Calculated properties

HSE06 on r2SCAN+rVV10 geometries run on yttrium-doped zinc blende ZnO, 12.5% of cation sites, with vacancy compensation on 6.25% of cation sites, stress-free, one quasi-random Zn39Y6O48 cell (remark: not checked against measurements) finished: VBM position with the wurtzite VBM as zero, anion-aligned = -0.25 eV, conduction band minimum relative to that of the wurtzite phase, anion-aligned = -0.08 eV
HSE06 on r2SCAN+rVV10 geometries run on Li-Si co-doped h-BN-like AlN (8.33% Li, 16.7% Si of cation sites), constrained to be planar, stress-free, one quasi-random Al36Si8Li4N48 cell (remark: not checked against measurements) finished: VBM position with the wurtzite VBM as zero, anion-aligned = -0.08 eV, conduction band minimum relative to that of the wurtzite phase, anion-aligned = -0.15 eV